r²SCAN run on AgInMg14 (space group No. 123) finished: mean Bader charge on magnesium atoms = 0.51 e, mean Bader charge on silver atoms = -3.74 e, mean Bader charge on indium atoms = -3.45 e